gaseous Ni(MeCp)(OH), name: hydroxo(methylcyclopentadienyl)nickel by G0W0@ωB97X-D3(BJ)//ωB97X-D3(BJ) (remark: not checked against measurements) -> ionisation energy of occupied level 31, counted from the highest, degenerate levels grouped 27.4 eV, ionisation energy of occupied level 32, counted from the highest, degenerate levels grouped 28.9 eV
otherwise clean Si(001)-2×1, band of the Sn-H stretch of SnH bonded to three Si (one mode per cell) at the reacting site before the step H* + H* → H2(g) (at the two atoms of one dimer (Si-H and Sn-H)), 2.4 nm² cell by PBEsol (remark: not checked against measurements) -> IIR per cell (E ⊥ surface) 33 km/mol
Pt(111)-(2×2) with 0.25 ML of O in fcc sites, surface Pt atom (bonded to 9 Pt, and to Cl of the adsorbate; 1.2 Å below the adsorbate-free surface's top heavy atom) beside reacted SiMe3Cl (split into C3H9Si (on O) and Cl (on Pt)), at a coverage of 0.94/nm² by r2SCAN on r2SCAN+rVV10 geometries (remark: other products may be lower) -> Bader atomic charge q(Pt) in the electronic ground state 0.11 e, Bader atomic charge q(Pt) in the core-hole final state, hole charge counted 0.13 e
surface reaction H2O2_ads → OOH_ads + H_ads on Mo(110) with 12.5 × 10¹⁴ cm⁻² of preadsorbed CO, supercell area of 1.12 nm² by r2SCAN+rVV10//rev-vdW-DF2 (remark: the same calculation in rev-vdW-DF2 missed its lab check on clean surfaces' barriers; the barrier may be far too high, as the path may not begin at the reactant's lowest pose; any barrier to entering the layer is left out; only an estimate, as no saddle converged; a reactant or product has no intact minimum) -> transition-state energy relative to the gas-phase reactant -0.38 eV
dititanium nitride (Ti2N) (P4_2/mnm, no. 136), anti-rutile-type structure, in tension along [100], other stresses relaxed by r2SCAN -> Young's modulus E in the linear elastic regime 144 GPa
4H-silicon carbide (P6_3mc, no. 186), sulfur-nitrogen pair (S_C–N_i), at a hexagonal (h) C lattice site, total spin moment 1 μB in the 0 charge state and 0 μB in the -1 charge state, a metastable rather than ground state in the 0 charge state by HSE06 (remark: one charge is never the lowest (negative U)) -> mass-weighted atomic displacement between the relaxed 0 and -1 charge states 1.16 amu^½ Å, maximum atomic displacement between charge states 0 and -1 0.09 Å
amorphous In-Ga oxide (In:Ga = 1:1), O atom (bonded to 1 In and 2 Ga; 2.49 Å from the defect) at an O vacancy with one H 2.1 Å away (charge -1; as H on metal; the missing O was bonded to 1 In and 2 Ga; the metals nearest to the vacant site are Ga at 1.4 Å, In at 1.7 Å, Ga at 2.5 Å, Ga at 3.4 Å and Ga at 3.4 Å) by HSE06 on r2SCAN geometries (remark: such values missed their lab check; a learned potential made the glass; the structure isn't a minimum in HSE06; metals trap two of the electrons, and in HSE06 such forms are almost never as stable as charge +1) -> oxygen-17 quadrupolar coupling C_Q 6.11 MHz
clean Si0.5Ge0.5(100) p(2x2) slab with tilted dimers, one impact of a neutral 35 eV Ar atom, 0° off-normal, 0 K slab, initial line of flight 0.80 Å from Ge in the top layer and 1.81 Å from Ge at z = 1.5 Å, depth z positive into the slab from the outermost host atom by r2SCAN molecular dynamics (remark: one trajectory, not a mean) -> projectile depth d(t = 29.5 fs) -0.72 Å, projectile depth d(t = 37.5 fs) -0.47 Å, projectile depth d(t = 60.6 fs) 0.12 Å, projectile depth d(t = 102.7 fs) -0.67 Å, projectile depth d(t = 135.7 fs) -1.92 Å, projectile depth d(t = 182.9 fs) -3.78 Å
ruthenium aluminide (RuAl) (Pm-3m, no. 221), silicon atoms randomly occupying aluminum lattice sites, 25.0 defects per 100 lattice sites, i.e. 50% of the Al sublattice by r2SCAN on PBEsol geometries -> N(EF) 0.40 states/(eV atom)
fluorinated (001)-oriented m-HfO2 slab with 7.6 bridge-bonded F atoms per nm², surface Hf atom (bonded to 3 O and 2 F, and to F of the adsorbate; 1.2 Å below the adsorbate-free surface's top heavy atom) beside reacted NF3 (split into NO (with O from the slab, with no bond to the surface) and 3 × F (on Hf)), at a coverage of 0.95/nm² by PBEsol ΔSCF on r2SCAN+rVV10 geometries (remark: its lab check passed, but had no case like this; one of several forms of this termination; the surface is metastable, as it has a lower form; its calibration, in a metal, may not carry over; other products may be lower; less sure for a transition metal in a compound) -> Hf 4f7/2 core ionization energy (relative to the vacuum level of the surface with no adsorbate, calibrated using one experimental peak) 23.11 eV
Si dangling bond back-bonded to two Si and one O near the HfO2/Si(001) interface, 0.4 Å into the Si from interface 1, the upper (001) face of Si against HfO2, total charge 0, reaction: Si-H → H in one of that atom's back bonds by r2SCAN + harmonic transition-state theory (remark: one path at one site in one model; only H's modes are counted; no tunnelling; the same calculation in HSE06 missed its lab check) -> kH/kD for the forward reaction at 125 °C 1.9, kH/kD for the forward reaction at 400 °C 1.6
rutile titanium dioxide, fluorine-magnesium pair (F_O–Mg_Ti), charge 0, spin 1/2, about C1 symmetry, nucleus: Mg with 1 F at 2.01 Å and 5 O at 2.02 to 2.06 Å, part of the defect, 2.06 Å from the atom with the most spin by r2SCAN on HSE06 geometries (remark: this charge is never the stable one) -> ²⁵Mg quadrupolar coupling constant CQ 4.44 MHz, ∫(ρ↑ − ρ↓) dV over the atom's Voronoi cell -0.003 electrons
the gas-phase abstraction Ti(N(CH3)2)2Cl2 + SiH3 → Ti(N(CH3)2)2Cl + SiH3Cl by transition-state theory with Eckart tunneling on PW6B95-D3(BJ)//ωB97X-D3(BJ) (remark: not checked against measurements; overstated, as the saddle lies below the reactants) -> common logarithm of the high-pressure limiting rate coefficient in cm³ molecule⁻¹ s⁻¹ at 100 °C -14.0, common logarithm of the high-pressure limiting rate coefficient in cm³ molecule⁻¹ s⁻¹ at 200 °C -14.1, common logarithm of the high-pressure limiting rate coefficient in cm³ molecule⁻¹ s⁻¹ at 300 °C -14.2, common logarithm of the high-pressure limiting rate coefficient in cm³ molecule⁻¹ s⁻¹ at 400 °C -14.2
a shorted capacitor of polar (Pca21) Hf0.5Zr0.5O2 (001) between Ti-ended TiN(111) electrodes, 8 cation planes thick, ordered alloy, rock-salt TiN strained to fit the film, single domain, polarization counted from cubic fluorite, with Si in place of all the outermost cations at its top interface, at the top electrode by spin-polarized r2SCAN+rVV10 on geometries relaxed without spin (remark: the same calculation in r2SCAN+rVV10 missed its lab check; an interface reacted; includes any change in the interface's bonding) -> n-type Schottky barrier for P away from the electrode relative to P toward it 1.13 eV
TiTaN2 (I4_1/amd, no. 141), manganese substitutional on tantalum (Mn_Ta), alloy with ordered site occupancies by RPBE on r2SCAN geometries (remark: not checked against measurements) -> solution energy of Mn relative to bulk Mn and bulk Ta 1.16 eV
bixbyite indium oxide (Ia-3, no. 206), tellurium substitutional on oxygen (Te_O), spin magnetic moments of 1 and 0 μB in charge states +3 and +2, respectively, metastable in charge state +2 by HISS (remark: it has rearranged away from the named sites; one charge is never the lowest (negative U); the host also self-traps holes; such barriers missed their lab check, and real ones can be far lower) -> Marcus barrier for hole capture in charge state +2 0.16 eV
SiO2/Si0.75Ge0.25(110) strained to Si, Si dangling bond (backed by three Si, a centre of the Pb family) near the interface, 0.9 Å into the Si0.75Ge0.25 from interface 1, total charge 0, reaction: Si-H + H2O → Si-OH + H2 by HISS (remark: one path at one site in one model; not checked against measurements) -> E_rel of the initial state (ref. charge-neutral passivated site alone and free H2O) 0.01 eV, transition state (TS) energy with the non-interacting neutral passivated defect and H2O gas molecule as the reference 1.70 eV, final-state energy EFS measured from the neutral passivated site and gas-phase H2O at infinite separation -0.33 eV
Rh in place of one Mo atom 4.1 Å below the Si-terminated Mo3Si(110) surface by BEEF-vdW on rescaled rev-vdW-DF2 geometries (remark: the same calculation in rev-vdW-DF2 missed its lab check on pure metals) -> ΔE_sub (Rh from Rh(s), Mo to Mo(s)) 0.58 eV
w-aluminum nitride, boron-nitrogen pair (B_Al–N_i), charge -1, Cs symmetry, local vibrational mode: the 2nd highest of 3 by r2SCAN -> fraction of the mode's kinetic energy on one N atom 1.49 Å from the defect N atom 0.40, fraction of the mode's kinetic energy localized on the defect's N atom 0.26, fraction of the mode's kinetic energy localized on the defect's B atom 0.20, normalized kinetic energy distribution (KED) weight in the mode for a neighboring N atom 1.65 Å away from the defect's B 0.03, polar angle θ of the displacement relative to c (defect N) 12 °
dissociation of adsorbed SiI3CH3 to adsorbed CH3 and SiI3 on Si-terminated HfSi(210) (lattice constants b < c < a) by optB88-vdW//rev-vdW-DF2 (remark: the same calculation in rev-vdW-DF2 missed its lab check; an adsorbate has partly split; it probably has a faster way to split; only an estimate, as no saddle converged) -> ETS − EIS, with the adsorbed reactant as initial state 0.71 eV
the aqueous cleavage of the Si-O bond of Si(OSiH3)(CH3)2-OSiH3 (a cluster model of a low-k organosilicate) by acid hydrolysis with H3O⁺, 3 further explicit waters, etchant at 1 mol/L, an alternative to the lowest path found, associative path by PBE0-D3(BJ)/SMD//B3LYP-D4 (remark: this method missed its lab check; probably too high, as the hydronium must stay beside the bond) -> Gibbs free energy barrier at 25 °C (largest rise from the reactants or any preceding minimum) 94.1 kJ/mol
Hdmap adsorbed on Al/Cu-terminated θ-CuAl2(101), Hdmap: 1-dimethylamino-2-propanol by r2SCAN+rVV10//rev-vdW-DF2 (remark: the same calculation in rev-vdW-DF2 missed its lab check) -> adsorption energy ΔE_ads (exothermic negative) -1.63 eV, formation energy relative to CH4(g), H2O(g), NH3(g) and H2(g) 3.45 eV
clean (111) surface of iridium, C atom (bonded to O and Co, and to Ir of the surface; one of 4 alike) of intact adsorbed dicobalt hexacarbonyl tert-butylacetylene, at a coverage of 0.63/nm² by r2SCAN on r2SCAN+rVV10 geometries (remark: partly dissociated, with a bond stretched by over 18%; at best metastable, as a reacted form is lower) -> Bader atomic charge q(C) in the electronic ground state 0.84 e, Bader atomic charge q(C) in the core-hole final state, hole charge counted 0.16 e, Bader electron gain ΔN of the adsorbate in response to core ionization (overestimates the transferred charge) 1.04, initial-state C 1s CLS range over like atoms (max − min) 0.24 eV
low-cristobalite SiO2(101) carrying 4.9 single (Q³) SiOH groups per 100 Å², reaction In-O-H* + GaMe3 → In-O-GaMe2* + CH4 (next cycle's ligand exchange; following O-H* + InMe3 → O-InMe2* + CH4 and then O-InMe2* + H2O → O-InMe(OH)* + CH4 and then O-InMe(OH)* + H2O → O-In(OH)2* + CH4; the grafted In is bonded to one O and one OH of the surface), cell area 1.63 nm² by r2SCAN+rVV10 (remark: the saddle covers only a later part of the step; the starting surface has a lower form; charges from the smooth valence density) -> AIM charge of the reacting O atom in the transition structure -1.26 e, AIM charge of the reacting H atom in the transition structure 0.45 e, AIM charge of the reacting Ga atom in the transition structure 1.47 e, AIM charge of the reacting C atom in the transition structure -0.28 e
gaseous SnMe3(NiPr2)⁻, doublet, anion of: (diisopropylamido)trimethyltin by ωB97X-D3(BJ) (remark: the ion is at best metastable) -> ZPE correction 8.151 eV
InGaZnO4 (R3m) with Pb on 11.1% of the Zn sites (1.4×10²¹ cm⁻³), crystal with Ga and Zn in separate layers, periodic array of neutral dopants, at the undoped r2SCAN lattice, no spin-orbit coupling by TASK on r2SCAN geometries (remark: not checked against measurements) -> relative conduction band velocity at EF assuming one electron per dopant (doped over undoped, with the dopant-array band-folding correction) 0.93, unfolded conduction-band spectral weight at the Fermi level expected for one electron per dopant 86 %, Pb character of the CB (at EF for 1 e⁻ per dopant) 2.3 %, pre-doping CB weight on the replaced atom at EF for 1 e⁻ per dopant 0.8 %
luzonite-type Ga3AlAs4, carbon substitutional on gallium (C_Ga), alloy with ordered site occupancies by r2SCAN with HSE06 band edges (remark: such peaks were too low in GaN; this method missed its lab check on levels) -> peak photon energy emitted if hole capture by the 0 charge state is radiative 0.95 eV
InAlP2 (P-4m2) with C on 6.25% of the P sites (1.4×10²¹ cm⁻³), ordered alloy, periodic array of neutral dopants, at the undoped r2SCAN lattice, no spin-orbit coupling by r2SCAN (remark: the same calculation in HSE06 missed its lab check) -> hole conductivity effective mass 0.720 m0, plasma energy Ep without background dielectric screening 1.61 eV
β-ZrF4(100), ligand transfer F* + B(CH3)3 → CH3* + BF(CH3)2, which hands CH3 to a top Zr atom (originally bonded to 6 F), 1.54 nm² cell by r2SCAN+rVV10 -> C-Zr separation at the saddle point (bond formed in the reaction) 2.28 Å, B-F separation at the saddle point (bond formed in the reaction) 1.47 Å, B-C separation at the saddle point (bond broken in the reaction) 2.28 Å, F-Zr separation at the saddle point (bond broken in the reaction) 2.15 Å, lower bound on the imaginary frequency of the transition state 174 cm⁻¹
cubic gallium phosphide, cadmium-zinc pair (Cd_Ga–Zn_Ga), charge -1, spin 1/2, about Cs symmetry, nucleus: Ga with 4 P at 2.31 to 2.37 Å, 2.31 Å from the atom with the most spin, mean of 2 alike by r2SCAN on HSE06 geometries -> ∫(ρ↑ − ρ↓) dV over the atom's Voronoi cell -0.001 electrons
amorphous Ga-Zn oxide (Ga:Zn = 1:1), Zn atom (bonded to 4 O; 3.44 Å from the defect) (the lower in shift of 2 such) at an O vacancy holding two H (charge +2; as one H on metal and a hydroxyl; the missing O was bonded to 2 Ga and 1 Zn; nearest metals Zn at 1.7 Å, Ga at 1.8 Å, Ga at 3.0 Å, Ga at 3.1 Å and Ga at 3.6 Å) by r2SCAN (remark: not checked against measurements; a learned potential made the glass; includes a lasting rearrangement of the glass; without the cell's charged background, about 0.2 eV higher per unit of positive charge; with the core hole its sign may differ) -> initial-state contribution to the Zn 1s binding energy shift from the average over Zn atoms in the defect-free film -0.34 eV, initial-state ΔBE(Zn 1s) vs. the same atom without the defect 0.01 eV
non-crystalline In–Ga–Zn oxide with [In]:[Ga]:[Zn] = 1:1:2, O atom (bonded to 2 In and 1 Ga; to 2 In, 1 Ga and 1 Zn without the defect; 3.36 Å from the defect) at an O vacancy with one H 4.8 Å away (charge -1; as H on metal; the missing O was bonded to 1 In and 2 Zn; the metals nearest to the vacant site are In at 1.4 Å, Zn at 2.0 Å, Zn at 2.5 Å, Zn at 3.1 Å and Zn at 3.3 Å) by r2SCAN (remark: such values missed their lab check; a learned potential made the glass; metals trap two of the electrons, and in HSE06 such forms are almost never as stable as charge +1) -> oxygen-17 quadrupolar coupling C_Q 4.21 MHz, quadrupolar asymmetry 0.68